AuAg3In4 [P3m1], +2.4% uniaxial strain along [0001] by DFT-PBEsol → computed band gap 0.00 eV
Mg3ZnSi2O8 [#166] by rigid-ion Morse (force field) → volume 9.6 Å³/atom
WTi3O8 [#21] by SevenNet-l3i5 (machine-learned potential) → bulk modulus 161 GPa
Ti2NiCu [P21/m], +1.5% uniaxial strain along [001], other dimensions held by DFT-PBE → density of states within about 0.2 eV of the Fermi level 0.673 states/eV per atom
InBiS2 [#156] by DFT-PBE → mean electron mass 1.14 m_e
SnGe2Te3 [#8] by DFT-PBEsol → volume 27.7 Å³/atom
HfSnO4 [#115] by BLYP (remark: doubtful: it includes the strain energy of another functional's geometry) → energy of formation -2.45 eV/atom
InBiTe [P3m1] by PET-OMAD-S (machine-learned potential) → shear modulus (Hill average) 5.17 GPa, Young's modulus (Hill average) 14.88 GPa, elastic constant C11 47.15 GPa, elastic constant C12 36.86 GPa, elastic constant C13 36.87 GPa, elastic constant C33 58.66 GPa
RbBrF6 [R-3] by vdW-DF-C09 → lowest optical phonon at the zone centre (negative if imaginary) 82.21 cm⁻¹
CaCuP [#194], (0001) biaxial strain, ε = +1% by DFT-PBEsol (remark: doubtful: the cell may not be fully relaxed) → volume 18.0 Å³/atom
wurtzite SiGe [#186] by PET-OMAD-S (machine-learned potential) → volume 21.2 Å³/atom
Mg2Zn2SeTe3 [#42], -1% strain applied along the [100] axis by HSE06@PBE → computed smallest direct gap 2.276 eV
zinc blende indium monophosphide [#216], -0.75% strain applied along the [110] axis by DFT-r2SCAN → mean electron mass 0.08 m_e; vs measured: unstrained InP (F-43m): electron mass = 0.075 m_e (300 K)
B1 zirconium(IV) carbide by DFT-r2SCAN (remark: doubtful: it includes the strain energy of another functional's geometry) → energy of formation -1.07 eV/atom; vs measured: formation enthalpy = -44.1 kcal/mol (298 K)
Sb2SSeTe [#160], (0001) biaxial strain, ε = +0.75% by PBE+D3(BJ) → lattice constant a 4.088 Å, lattice constant c 27.98 Å, density 5.930 g/cm³, mean distance to the nearest neighbour 2.863 Å, shortest distance from S to its first shell of neighbours 2.720 Å, longest distance from S to its first shell of neighbours 2.720 Å
SnSiGe2O8 [#2] by BLYP → mean electron mass 0.22 m_e